Calculated properties

CaGa2Si2 in P4mm by PET-OMat-S (machine-learned potential) → single-crystal elastic constant C11 51.58 GPa, single-crystal elastic constant C12 39.78 GPa, single-crystal elastic constant C13 26.99 GPa, single-crystal elastic constant C33 56.70 GPa, single-crystal elastic constant C44 -17.88 GPa